formula & system & method & remark & average energy change of the reaction per molecule [eV] \\
\hline
amorphous HfO$_2$ film surface with an areal OH density of 6.7/nm² & full inhibitor layer of (dimethylamino)dimethyl(3,3,3-trifluoropropyl)silane (bound by SiMe2(C2H4CF3)(NMe2) + H* → SiC5H10F3* + C2H7N), supercell area 1.19 nm², surface density 1.7 molecules per nm² & r2SCAN+rVV10 & this method missed its lab check on layers' densities and losses; one patch of a glass that a learned potential made & -1.34 \\
pristine Ru(0001) & full inhibitor layer of octylphosphonic acid (bound by OctPO3H2 → PC8H18O3* + ½ H2), supercell area 1.57 nm², surface density 5.7 molecules per nm² & r2SCAN+rVV10 & this method missed its lab check on layers' densities and losses & -2.67 \\
(0001) surface of wurtzite CoO bearing 5.7 bridging OH groups per square nanometre, representing cobalt native oxide & full inhibitor layer of bis(dimethylamino)dimethylsilane (bound by SiMe2(NMe2)2 + H* → SiC4H12N* + C2H7N), supercell area 1.40 nm², surface density 2.8 molecules per nm² & HSE06-D3(BJ)//r2SCAN+rVV10 & r2SCAN+rVV10 missed its lab check on layers' densities and losses; this form may be reached only by further steps & -1.19 \\
GaN(0001) with every outermost Ga atom capped, 75% by OH and 25% by H$_2$O & full inhibitor layer of butanethiol (bound by BuSH + OH* → C4H9S* + H2O), supercell area 1.05 nm², surface density 2.9 molecules per nm² & ωB97M-V//r2SCAN+rVV10 & r2SCAN+rVV10 missed its lab check on layers' densities and losses; another form might fill its gaps; the slab has a lower form; this layer may not form & -0.10 \\
0.50 ML O/W(110) in the (2×1) phase (3-fold hollow sites) & full inhibitor layer of aniline (bound by aniline → C6H6N* + ½ H2), supercell area 1.70 nm², surface density 3.5 molecules per nm² & optB88-vdW//r2SCAN+rVV10 & r2SCAN+rVV10 missed its lab check on layers' densities and losses & -1.34 \\
pristine Rh(111) & full inhibitor layer of aniline (bound by aniline → C6H6N* + ½ H2), supercell area 0.99 nm², surface density 3.0 molecules per nm² & r2SCAN+rVV10 & this method missed its lab check on layers' densities and losses & -1.52 \\
bare TiN(100) surface & full inhibitor layer of acetone (bound by acetone → C3H5O* + ½ H2), supercell area 1.78 nm², surface density 3.4 molecules per nm² & optB88-vdW//r2SCAN+rVV10 & r2SCAN+rVV10 missed its lab check on layers' densities and losses & -1.32 \\
pristine Ta(110) & full inhibitor layer of aniline (bound by aniline → C6H6N* + ½ H2), supercell area 1.23 nm², surface density 2.4 molecules per nm² & optB88-vdW//r2SCAN+rVV10 & r2SCAN+rVV10 missed its lab check on layers' densities and losses & -2.89 \\